| Formula | Symmetry | Method | Polycrystalline transverse sound velocity [km s⁻¹] | θ_D^el [K] |
|---|---|---|---|---|
| Hf3Ti6CN2 | #12 | PBEsol | 3.312 | 447.1 |